First-principles data

fcc Ir (Fm-3m), neutral N interstitial, 27-atom cell, from the pure elements | PBEsol (remark: doubtful) | defect formation enthalpy ΔH_f 3.5 eV
InAlPSb (Pmm2), neutral Al-on-In antisite, 32-atom cell, from the pure elements | LDA (remark: doubtful: it includes the strain energy of another functional's geometry) | defect formation enthalpy ΔH_f -0.2 eV
trigonal ordered Mg₀.₅Cd₀.₅S (P3m1), neutral Mg_{Cd}, vs. pure elements, 36 atoms/cell | PBE | defect formation enthalpy ΔH_f -1.6 eV
tetragonal Li₄SrSe₂I₂ (P4/mmm), neutral V_{I} (8-fold site), vs. pure elements, 36 atoms/cell | PET-OMat-S (machine-learned potential) | defect formation enthalpy ΔH_f 3.0 eV
Al (Fm-3m), neutral H interstitial, 27-atom cell, from the pure elements | PBE | defect formation enthalpy ΔH_f 0.8 eV
hexagonal TaSiC₂ (P6₃mc), neutral Fᵢ, vs. pure elements, 32 atoms/cell | r²SCAN+rVV10 (remark: doubtful: it includes the strain energy of another functional's geometry) | defect formation enthalpy ΔH_f -2.2 eV
cubic ordered Zr₀.₇₅Ti₀.₂₅N (Pm-3m), neutral Zr_{Ti}, vs. pure elements, 32 atoms/cell | rVV10 (remark: doubtful: it includes the strain energy of another functional's geometry) | defect formation enthalpy ΔH_f -0.3 eV
monoclinic ordered Si₀.₅Ge₀.₅ (Cm), neutral V_{Ge} (site 1 of 6), supercell of 36 atoms, under germanium-rich conditions | optB86b-vdW (remark: doubtful: it includes the strain energy of another functional's geometry) | defect formation enthalpy ΔH_f 2.8 eV
inverse Heusler Mn₂RuSi, neutral V_{Mn} (next to 4 Mn and 4 Si), vs. pure elements, 32 atoms/cell | MACE-MPA-0 (machine-learned potential) | defect formation enthalpy ΔH_f 1.0 eV
monoclinic TaNbMoSi₆ (P2), neutral Nb_{Si} (next to 1 Mo, 3 Nb, 9 Si and 1 Ta), vs. pure elements, 36 atoms/cell | PET-OMAD-S (machine-learned potential) | defect formation enthalpy ΔH_f 1.8 eV
orthorhombic VNb₂TaO₈ (Cmm2), neutral Va_{Nb} (site 2 of 2), vs. pure elements, 24 atoms/cell | WC (remark: doubtful: it includes the strain energy of another functional's geometry) | defect formation enthalpy ΔH_f 3.4 eV
rhombohedral ScInAl₂O₆ (R3), neutral V_{Al} (site 1 of 2), vs. pure elements, 40 atoms/cell | PBEsol | defect formation enthalpy ΔH_f 12.1 eV